At the HSE12s level, CS2 in P63/mmc, no. 194 shows a computed band gap Eg of 0.00 eV. According to TASK, Al5Sb3Te3 in Pmm2, no. 25 (+1.5% biaxial strain parallel to (001)) has a computed band gap Eg of 1.94 eV. At the r²SCAN level, LiTaF6 in P42/mcm, no. 132 shows a computed band gap Eg of 6.47 eV. At the HSE06 level, HfZr4Zn5 in P4/mmm (+1.6% uniaxial strain along [100], other dimensions held) shows a computed band gap Eg of 0.00 eV. At the PBE0 level, YAlO2S in P4mm, no. 99 shows a computed band gap Eg of 5.46 eV. According to HSE06, Au2GeTe3 in Imm2, no. 44 has a computed band gap Eg of 0.00 eV. According to r²SCAN, TiCuNiGa in F-43m, no. 216 has a computed band gap Eg of 0.00 eV. At the r2SCAN+rVV10 level, FeGe2F6 in P-1 (-2% biaxial strain in the (001) plane) shows a computed band gap Eg of 1.12 eV. At the r²SCAN level, ZnSb2 in P-3m1, no. 164 shows a computed band gap Eg of 0.00 eV. At the r2SCAN+D3(BJ) level, Mo3PtS7Te in Pm, no. 6 (+1.2% axial strain in the [100] direction) shows a computed band gap Eg of 0.00 eV. At the PBEsol level, Hf2V3Fe in R-3m, no. 166 shows a computed band gap Eg of 0.00 eV. At the LDA level, Zn8Te3Se5 in Cm, no. 8 shows a computed band gap Eg of 0.75 eV.